{"compound": "NaCd2ScSe3S", "space_group": "Cm, No. 8", "method": "r²SCAN", "formation energy [eV/atom]": -1.20}
{"compound": "LiRh2Sn", "space_group": "Fm-3m, No. 225", "method": "PET-OMat-S (machine-learned potential)", "formation energy [eV/atom]": -0.56}